We ran r2SCAN on rhombohedral Au2Li3Ge2 (R-3m, #166) and found that its shear modulus G is 31 GPa and its Young's modulus (Y) is 79 GPa.